DFT results

r²SCAN+rVV10 run on Si(111), with one H on each top Si atom, etch step (*Si)SiH3 + HF(g) + H2O(g) → *SiH + H2O(g) + SiH3F(g) (HF breaking the last Si-Si back bond, with H2O as the proton's relay), 1.15 nm² cell finished: final-state length of the newly formed Si–H bond = 1.50 Å